[PBEsol] ScBiSeTe2, two-dimensional (2D) nanosheet, uniaxial strain of +2.4% parallel to the shortest primitive vector: IP = 5.5 eV
[PBE] BaAl2HfO6 (P4/mmm), at 5 GPa: computed E_g = 2.2 eV